Simulation summary

ωB97M-V/C-PCM//B3LYP-D4 predicts that aqueous-phase F⁻-induced B–O cleavage of the borosilicate glass model B(OH)2–OSi(OH)3 (with 3 extra explicit water molecules and 1 M etchant, via an associative route other than the lowest route identified) (remark: this method missed its lab check) has a Gibbs free energy barrier at 25 °C (largest rise from the reactants or any preceding minimum) of 81.0 kJ/mol.
r2SCAN predicts that interstitial O in monoclinic HfO2 in P21/c (charge -2, atom: Hf with 8 O at 2.05 to 2.36 Å, 2.1 Å from the defect) has a ground-state Bader charge of Hf of 2.62 e and a change in Hf Bader charge relative to the perfect crystal of -0.03 e.